Simulation summary

Calculations on Sc3Se (Cmcm) with r2SCAN yield an incompressibility of 73 GPa.

With r2SCAN+rVV10, we obtain for Cd₂MgS₃ (Imm2, No. 44) an incompressibility of 62 GPa.